Simulation summary

PBEsol predicts that the band of the antisymmetric C-H stretch of CH3 bonded to C (4 modes per cell) at the reacting site after the step O-SiMe3* + SiH2(NEt2)2 → O-SiH2(NEt2)* + SiMe3(NEt2) (earlier: SiMe3(NMe2) binds at O-H and loses NMe2 as HNMe2) on Q³ α-cristobalite SiO<sub>2</sub>(101) surface (4.9 SiOH nm⁻²) (1.6 nm² surface cell) (remark: not checked against measurements; the product may have lower forms) has an IR intensity per cell with the field normal to the surface of 16 km/mol.